Calculated properties

According to bond-order (force field), ordered Cd0.5Zn0.5Te (P3m1) has an average volume per atom of 31 A^3/atom.
According to HLE17, MgCN2 (P63/mmc) (at 3 GPa) has a calculated E_gap of 4.2 eV.
At the HSE06 level, Ag2HgSiSe3Te (Cm) (+0.75% biaxial strain in the (001) plane) shows a calculated minimum vertical band gap of 0.840 eV, an E(ε) − E(0) of 0.452 meV atom⁻¹ and a ⟨σ_∥⟩ (tension positive) of 0.358 GPa.
According to PBEsol, Fe3RuCu2Al6 (I4mm) has an excess enthalpy over a mechanical mixture of P4/mmm Fe2CuAl3 and P4/mmm Ru2CuAl3 of 12.01 meV atom⁻¹, a Hill-averaged Poisson ratio of 0.265, a longitudinal wave speed c_L in a polycrystal of 6.893 km s⁻¹, an aggregate shear-wave velocity V_S of 3.901 km s⁻¹ and a Debye temperature Θ_D from the average sound velocity of 560.7 K.